Calculated properties

Task: estimate the r²SCAN+rVV10 result for Ga₂CuTe₃I [No. 8].
Answer: volume 30.3 Å³ per atom

Q: What does r²SCAN+rVV10 give for In₂AgTe₃I [No. 8]?
A: The computed band gap is 0.82 eV.